Calculated properties

Within DFT (PBEsol), Ag2 Au3 Ba3 (space group Cmcm, No. 63) is found to have a Debye temperature (elastic) of 155.3 K.